First-principles data

Formula	Symmetry	Case	Method	Remark	Result
gas-phase reaction SiCl(NH2)3 + NH3 → Si(NH2)4 + HCl	-	-	ωB97X-D3(BJ)	-	length of the reacting Si–Cl bond in the first reactant 2.07 Å; Mayer bond index for the Si-Cl bond that reacts in the first reactant 1.10; Hirshfeld atomic charge on silicon in reactant 1 0.44 e; length of the reacting H–N bond in the second reactant 1.01 Å; Mayer's bond order for the reacting hydrogen-nitrogen bond in the second-listed reactant 1.00
bare molybdenum (110) substrate	-	band of the rock of CH3 bonded to In (2 modes per cell) at the reacting site after the step InMe3 → InMe2* + Me*, 1.1 nm² cell	r2SCAN+rVV10	not checked against measurements; the product may have lower forms	per-cell infrared absorption intensity for light polarized normal to the surface 0.9 km/mol
Fe_i in amorphous Al2O3	-	charge +1, Fermi level at mid-gap, mean over cells' lowest sites	PBEsol on r2SCAN geometries	not checked against measurements; a learned potential made the glass	dissolution energy relative to bulk Fe 2.29 eV; solution energy relative to an isolated Fe atom -3.37 eV
SiH2I on NiSi2(111) with Si termination and an I precoverage of 6.1 per nm²	-	1.15 nm² cell	rev-vdW-DF2	-	nearest-neighbor distance from adsorbate Si to surface Si 2.38 Å; nearest-neighbour I_ads–Si_surf distance 2.98 Å; intra-adsorbate Si–H bond length 1.48 Å; intra-adsorbate Si–I bond length 2.55 Å
amorphous oxide of Ga and Zn in the atomic ratio 2:1	-	O atom (bonded to 2 Ga and 1 Zn; 3.87 Å from the defect) at interstitial H (charge -1; as a hydroxyl; nearest metals Ga at 2.5 Å, Ga at 2.7 Å, Ga at 3.1 Å, Ga at 3.3 Å and Ga at 3.3 Å)	HSE06 on r2SCAN geometries	such values missed their lab check; a learned potential made the glass; metals trap two of the electrons; includes a lasting rearrangement of the glass	¹⁷O quadrupole coupling C_Q (eQV_zz/h) 6.41 MHz
the gas-phase ligand exchange AlH2F + BH3 → AlH3 + BH2F	-	-	r2SCAN-D4//ωB97X-D3(BJ)	not checked against measurements	ΔrH(298 K) 38.9 kJ/mol
amorphous oxide of In and Ga in the atomic ratio 1:1	-	Ga atom (bonded to 5 O; to 4 O without the defect; 2.42 Å from the defect) at interstitial H (charge -1; as a hydroxyl; nearest metals Ga at 2.4 Å, In at 2.5 Å, In at 2.6 Å, Ga at 3.1 Å and In at 3.2 Å)	r2SCAN	not checked against measurements; a learned potential made the glass; metals trap two of the electrons, and in HSE06 such forms are almost never as stable as charge +1; includes a lasting rearrangement of the glass; without the cell's charged background, about 0.2 eV higher per unit of positive charge; with the core hole its sign may differ	Ga 1s binding energy shift without final-state effects, relative to the Ga average in the defect-free film -0.28 eV; defect-induced initial-state shift in the Ga 1s binding energy of the same atom -0.45 eV
CMo2	Pbcn	In dissolved, rich limits set by the pure elements or spontaneous vacancies, ignoring other compounds	optB86b-vdW on r2SCAN geometries	not checked against measurements	Q_int (equilibrium, Mo-rich, from the most stable site) 5.35 eV; Q_int (equilibrium, C-rich, from the most stable site) 5.63 eV